{"compound": "RuCoNi(100) surface", "space_group": "C2/m", "system": "slab thickness = 20.9 Å", "method": "HSE06 hybrid DFT", "N(E) within ~0.2 eV of EF [states/eV per atom]": 0.346, "spin polarization P close to the Fermi level [%]": -15.85, "maximum local spin moment [μ_B]": 2.164}
{"compound": "Ta5Au", "space_group": "Cmmm", "system": "(100) surface, 5.1 Å film", "method": "r2SCAN meta-GGA", "mean distance to the closest neighbouring atom [Å]": 2.724, "vertical distance between the film's topmost and bottommost nuclei [Å]": 3.837, "minimum distance between any two atoms [Å]": 2.680}
{"compound": "Be4Si4SbNAs6", "space_group": "P1", "method": "r2SCAN+D3(BJ)", "remark": "doubtful: it includes the strain energy of another functional's geometry", "ΔHf [eV/atom]": -0.21}
{"compound": "SnGe2(001) surface", "space_group": "I41/amd", "system": "H-passivated thin film, t = 18.0 Å", "method": "HISS", "calculated Eg (direct) [eV]": 0.763}
{"compound": "Cu2InAlO4", "space_group": "Imm2", "system": "substitutional germanium impurity at the aluminum site, 1 out of 4", "method": "PET-OMat-S (machine-learned potential)", "substitution energy [eV]": 4.47}
{"compound": "cobaltic chloride", "system": "neutral vacancy on the chlorine sublattice in a sheet, periodic cell with 32 atoms", "method": "r2SCAN meta-GGA", "net spin magnetic moment per cell [μ_B]": 17, "maximum local spin moment [μ_B]": 2.853}
{"compound": "selenium monosulfide", "space_group": "P212121", "system": "substitutional phosphorus impurity at the sulfur site (site 2 of 2), 1 out of 16", "method": "HSE06+D3(BJ)", "remark": "doubtful", "calculated largest energy gap near the Fermi level [eV]": 0.920}
{"compound": "SrNbNO2", "space_group": "P4mm", "system": "substitutional silicon impurity at the nitrogen site, 1 out of 8", "method": "r2SCAN meta-GGA", "remark": "doubtful", "net spin magnetic moment per cell [μ_B]": 0.333, "maximum local spin moment [μ_B]": 0.098}
{"compound": "cadmium diarsenide(001) surface", "space_group": "P21/c", "system": "slab thickness = 8.2 Å", "method": "HSE06 hybrid DFT", "remark": "doubtful: the cells may differ in a second way, such as a distortion that only some of them made, so their differences needn't come from the stated change", "calculated band gap [eV]": 1.05, "lab value": "bulk CdAs2 (I4122): band gap 1.0 eV (approximate value, crystalline)"}
{"compound": "BaZnCl4(001) surface", "space_group": "Pbcn", "system": "slab thickness = 10.2 Å", "method": "r2SCAN meta-GGA", "conduction band minimum below the vacuum level [eV]": 2.54}
{"compound": "Pt3PdNi2Si6", "space_group": "Pmm2", "method": "HISS", "calculated band gap [eV]": 0.00}
{"compound": "ScHfPtPd", "space_group": "F-43m", "system": "neutral Pt-on-Hf antisite, 32-atom cell, from the pure elements", "method": "HSE06 hybrid DFT", "remark": "doubtful: it includes the strain energy of another functional's geometry", "formation energy E_f [eV]": -1.37}
{"compound": "calcium iridate(001) surface", "space_group": "Pnma", "system": "slab thickness = 7.9 Å", "method": "DFT-LDA", "work function φ [eV]": 4.55}
{"compound": "Hf2ZrC2N", "space_group": "P3m1", "system": "substitutional niobium impurity at the hafnium site (next to 3 C and 3 N), 1 out of 8", "method": "DFT-LDA", "remark": "doubtful: it includes the strain energy of another functional's geometry", "substitution energy [eV]": 1.22}
{"compound": "La2Rh2Zn(001) surface", "space_group": "C2/c", "system": "slab thickness = 11.5 Å", "method": "optB88-vdW", "remark": "doubtful: it includes the strain energy of another functional's geometry", "specific surface energy [J/m2]": 1.55}
{"compound": "Mo2AsS2", "space_group": "P-1", "system": "neutral sulfur antisite on the arsenic site, 30-atom simulation cell, with respect to the elemental phases", "method": "PET-OMAD-S (machine-learned potential)", "formation energy E_f [eV]": -0.53}
{"compound": "ScAg2Zn", "space_group": "P4mm", "method": "GGA-PBEsol", "elastic stiffness constant C13 [GPa]": 89.77, "elastic stiffness constant C33 [GPa]": 120.5, "elastic stiffness constant C44 [GPa]": 55.86, "Poisson's ratio (Hill)": 0.358}
{"compound": "Cs2CuAuCl2Br4", "space_group": "I4/mmm", "system": "(100) surface, 3.7 Å film", "method": "r2SCAN meta-GGA", "calculated Eg (direct) [eV]": 0.178}
{"compound": "L21 FeCo2Ge", "system": "substitutional lead impurity at the germanium site, with 12.5% lead", "method": "r2SCAN meta-GGA", "a-axis lattice constant [Å]": 5.753, "mean dopant–neighbour distance over the 8 closest atoms [Å]": 2.591, "per-atom volume change ΔV/V0 [%]": 2.699}
{"compound": "FeCoPt", "space_group": "P-6m2", "system": "(11-20) surface, 10.2 Å film", "method": "SCAN+rVV10", "net spin moment [μB per atom]": 1.79}
{"compound": "ordered Zr0.75Ti0.25As(11-20) surface", "space_group": "P3m1", "system": "slab thickness = 7.5 Å", "method": "r2SCAN+SOC", "work function φ [eV]": 4.12}
{"compound": "CdZn2SeTe2", "space_group": "I-4m2", "system": "neutral zinc antisite on the cadmium site, 30-atom simulation cell, with respect to the elemental phases", "method": "GGA-PBEsol", "formation energy E_f [eV]": -0.09}
{"compound": "Mo3S2Se4", "system": "substitutional arsenic impurity at the sulfur site (site 2 of 2) in a sheet, with 16.7% arsenic", "method": "r2SCAN meta-GGA", "remark": "doubtful", "conduction band minimum below the vacuum level [eV]": 5.37}
{"compound": "AgCu3Al6", "space_group": "P3m1", "system": "substitutional lead impurity at the aluminum site (site 2 of 6), 1 out of 18", "method": "TM", "remark": "doubtful: it includes the strain energy of another functional's geometry", "substitution energy [eV]": 1.11}